First-principles data

Within HSE06, the complex formed by a C substitutional on O and a Sn substitutional on Hf in monoclinic HfO2 (on the O site with 3 Hf neighbours at a mean 2.08 Å, net spin 1 μB at charge +3 and 0 μB at charge +2) (remark: it has rearranged away from the named sites; one charge is never the lowest (negative U)) is found to have a ΔQ (+3/+2) of 2.52 amu^½ Å and a largest shift in atomic position between the relaxed +3 and +2 charge states of 0.27 Å.
Within HISS, P on Si's site next to P on Si's site in alpha-quartz SiO2 in P3221 (net spin 1 μB at charge -1 and 0 μB at charge -2, in a metastable form at charge -2) (remark: one charge is never the lowest (negative U); it has rearranged away from the named sites) is found to have a ΔQ (-1/-2) of 9.11 amu^½ Å and a largest shift in atomic position between the relaxed -1 and -2 charge states of 0.97 Å.
F on O's site in θ-Al2O3 in C2/m (on the O site with 3 Al neighbours at a mean 1.79 Å, net spin 1 μB at charge 0 and 0 μB at charge -1, in a metastable form at charge -1) was studied in HISS (remark: one charge is never the lowest (negative U)), where its ΔQ (0/-1) equals 3.02 amu^½ Å and its largest shift in atomic position between the relaxed 0 and -1 charge states equals 0.50 Å.
Within HISS, the complex formed by antisite C on the Si sublattice and a F substitutional on C in 4H-SiC (on the hexagonal site of Si and the quasi-cubic site of C, net spin 0 μB at charge +3 and 1 μB at charge +2, in a metastable form at charge +3) is found to have a ΔQ (+3/+2) of 0.65 amu^½ Å and a largest shift in atomic position between the relaxed +3 and +2 charge states of 0.07 Å.
Within HISS, the complex formed by a Ti substitutional on In and a vacancy on the In sublattice in bixbyite In2O3 (on the In site with 6 O neighbours at a mean 2.18 Å and the In site with 6 O neighbours at a mean 2.19 Å, net spin 1 μB at charge +1 and 0 μB at charge 0) (remark: one charge is never the lowest (negative U)) is found to have a ΔQ (+1/0) of 3.46 amu^½ Å and a largest shift in atomic position between the relaxed +1 and 0 charge states of 0.14 Å.
The complex formed by a La substitutional on Zr and a vacancy on the O sublattice in ordered Hf0.5Zr0.5O2 in Pc, no. 7 (on the O site with 1 Hf + 2 Zr neighbours at a mean 2.11 Å, net spin 1 μB at charge +2 and 0 μB at charge +1) was studied in DD-r2SCAN, where its ΔQ (+2/+1) equals 3.13 amu^½ Å and its largest shift in atomic position between the relaxed +2 and +1 charge states equals 0.22 Å.
Within DD-r2SCAN, the complex formed by a Zn substitutional on Al and a vacancy on the N sublattice in AlN (net spin 0 μB at charge 0 and 1 μB at charge -1) is found to have a ΔQ (0/-1) of 1.89 amu^½ Å and a largest shift in atomic position between the relaxed 0 and -1 charge states of 0.15 Å.
The complex formed by a vacancy on the Ga sublattice and F at an interstitial site in GaN (net spin 1 μB at charge +1 and 2 μB at charge 0) was studied in HSE06 (remark: the spin is unsure; may be a broken-symmetry spin state; the same atoms are lower as another defect), where its ΔQ (+1/0) equals 2.00 amu^½ Å and its largest shift in atomic position between the relaxed +1 and 0 charge states equals 0.20 Å.
Within DD-r2SCAN, a Rh substitutional on Ga in GaAs (net spin 2 μB at charge 0 and 3 μB at charge -1) (remark: the spin is unsure) is found to have a ΔQ (0/-1) of 2.27 amu^½ Å and a largest shift in atomic position between the relaxed 0 and -1 charge states of 0.09 Å.
Pt on C's site in C in Fd-3m (net spin 0 μB at charge 0 and 1 μB at charge -1, in a metastable form at charge -1) was studied in r2SCAN (remark: the spin is unsure), where its ΔQ (0/-1) equals 0.92 amu^½ Å and its largest shift in atomic position between the relaxed 0 and -1 charge states equals 0.07 Å.
W on In's site next to interstitial O in InGaZnO4 in P2/m (with its cations ordered, on the In site with 6 O neighbours at a mean 2.19 Å, net spin 1 μB at charge +2 and 0 μB at charge +1, in a metastable form at charge +2) was studied in DD-r2SCAN (remark: one charge is never the lowest (negative U)), where its ΔQ (+2/+1) equals 5.75 amu^½ Å and its largest shift in atomic position between the relaxed +2 and +1 charge states equals 0.31 Å.
The complex formed by a Hf substitutional on Ga and a vacancy on the Ga sublattice in beta-Ga2O3 (on the Ga site with 4 O neighbours at a mean 1.84 Å and the Ga site with 4 O neighbours at a mean 1.84 Å, net spin 1 μB at charge -1 and 0 μB at charge -2, in a metastable form at charge -1) was studied in HSE06 (remark: it has rearranged away from the named sites; one charge is never the lowest (negative U)), where its ΔQ (-1/-2) equals 2.64 amu^½ Å and its largest shift in atomic position between the relaxed -1 and -2 charge states equals 0.14 Å.
Within HISS, Ge on La's site in hexagonal La2O3 in P-3m1 (net spin 1 μB at charge -2 and 0 μB at charge -3) (remark: one charge is never the lowest (negative U); it has rearranged away from the named sites) is found to have a ΔQ (-2/-3) of 3.62 amu^½ Å and a largest shift in atomic position between the relaxed -2 and -3 charge states of 0.19 Å.